With r²SCAN+SOC, we obtain for wurtz-stannite Cu2HgSiS4 (remark: The undoped crystal's own electrons and holes change the coefficient by 10 μV/K or more up to 10¹⁸ per cm³ at 600 K and up to 10¹⁹ at 900 K, and the second set's often at heavier doping and lower temperature too. Those values, of which some even have their sign reversed, hang on the gap, and on giving electrons and holes the same relaxation time. r2SCAN usually makes a gap too narrow. HSE06 gives these bands a gap of 1.64 eV) a 600 K conductivity-to-relaxation-time ratio (undoped) of 0.0043 ×10¹⁸ per Ω m s and a 900 K conductivity-to-relaxation-time ratio (undoped) of 0.087 ×10¹⁸ per Ω m s.

Calculations on electrons in Cs2LiNbS4 (P-1) with r²SCAN+SOC yield a Seebeck coefficient (1e+18 cm⁻³ doping, 900 K) of -762 μV/K, a Seebeck coefficient (1e+19 cm⁻³ doping, 900 K) of -564 μV/K, a Seebeck coefficient (1e+20 cm⁻³ doping, 900 K) of -366 μV/K and a Seebeck coefficient (1e+21 cm⁻³ doping, 900 K) of -173 μV/K.

With r²SCAN+rVV10, we obtain for Ca(ClO2)2 (Ccce) (at T = 600 K) a lattice thermal conductivity κL in the a direction of 3.0 W m-1 K-1.

With r²SCAN+U, we obtain for Sr(VO)2(PO4)2 (Fdd2) (at 600 K) a 100 × F_cubic/F_harmonic at classical thermal displacements of 19, a % of heat-carrying phonon scattering from 4ph processes of 14 and a percentage contribution of tunneling to thermal conductivity of 27.

With r2SCAN, we obtain for Mn2Al3 (P4132) (at T = 300 K) a median phonon mean free path for heat conduction of 24 nm, a median speed of heat-carrying phonons of 3.4 km/s and a thermal-conductivity-weighted median phonon lifetime of 5.8 ps.

Calculations on TaF5 (Pnma) with r²SCAN+rVV10 yield an average phonon frequency of the Ta atoms of 179 cm⁻¹ and an average phonon frequency of the F atoms of 326 cm⁻¹.

With r2SCAN, we obtain for LiYSe2 (R-3m) a specific heat at constant volume at 298 K of 0.376 kJ/(kg K).

Calculations on Ca2ZrSi4O12 (P21/m) with r2SCAN yield an average phonon frequency of the Ca atoms of 191 cm⁻¹, an average phonon frequency of the Zr atoms of 234 cm⁻¹, an average phonon frequency of the Si atoms of 601 cm⁻¹ and an average phonon frequency of the O atoms of 492 cm⁻¹.